NaPt4Si3 [P4/mmm, No. 123]
functional: r2SCAN
mean atomic volume: 16.1 A^3/atom

La2Rh2Au [Cmmm, No. 65]
functional: r2SCAN
mean atomic volume: 23.2 A^3/atom